- 4H-SiC in #186, (Si<sub>C</sub>–Ti<sub>Si</sub>) defect complex, 4H polytype, charge +3, spin 1/2, on the quasi-cubic site of C and the quasi-cubic site of Si, about Cs symmetry, nucleus: Si with 4 C at 1.88 to 1.91 Å, 5.08 Å from the atom with the most spin, mean of 2 alike: DD-PBE0 on HSE06 geometries (remark: the ground state is unsure; the isotropic part lacks core polarization) ²⁹Si a<sub>iso</sub> -13.0 MHz, ²⁹Si anisotropic HFCC A<sub>aniso</sub> (A∥ = A<sub>iso</sub> + 2A_aniso) -2.38 MHz
- Si, (S<sub>Si</sub>–Ni<sub>i</sub>) defect complex, charge +1, spin 1/2, about C1 symmetry, nucleus: Si with 4 Si at 2.35 to 2.37 Å, 4.79 Å from the atom with the most spin: DD-PBE0 on HSE06 geometries (remark: the isotropic part lacks core polarization) ²⁹Si a<sub>iso</sub> -35.8 MHz, ²⁹Si anisotropic HFCC A<sub>aniso</sub> (A∥ = A<sub>iso</sub> + 2A_aniso) -2.43 MHz
- HfSiO4 in I41/amd, Bi on Hf's site, charge 0, spin 1/2, about D2d symmetry, nucleus: Si with 4 O at 1.62 to 1.63 Å, 3.03 Å from the atom with the most spin, mean of 2 alike: DD-PBE0 on HSE06 geometries (remark: the isotropic part lacks core polarization) ²⁹Si a<sub>iso</sub> 5.35 MHz, ²⁹Si anisotropic HFCC A<sub>aniso</sub> (A∥ = A<sub>iso</sub> + 2A_aniso) -0.55 MHz
- zincblende SiGe in #216, Cd<sub>Si</sub> center, an ordered alloy, charge -1, spin 1/2, about Cs symmetry, nucleus: Si with 4 Ge at 2.39 to 2.41 Å, 6.2 Å from the atom with the most spin, mean of 2 alike: r2SCAN on HSE06 geometries (remark: sensitive to the k-mesh; the isotropic part lacks core polarization) ²⁹Si a<sub>iso</sub> -12.4 MHz, ²⁹Si anisotropic HFCC A<sub>aniso</sub> (A∥ = A<sub>iso</sub> + 2A_aniso) -3.63 MHz
- β-Si<sub>3</sub>N<sub>4</sub>, Rh<sub>i</sub> center, charge -2, spin 1/2, about C3h symmetry, nucleus: Si with 4 N at 1.77 to 1.85 Å and 1 Rh at 2.47 Å, 2.47 Å from the atom with the most spin, mean of 3 alike: DD-PBE0 on HSE06 geometries (remark: this charge is never the stable one; the isotropic part lacks core polarization) ²⁹Si a<sub>iso</sub> -36.5 MHz, ²⁹Si anisotropic HFCC A<sub>aniso</sub> (A∥ = A<sub>iso</sub> + 2A_aniso) -7.07 MHz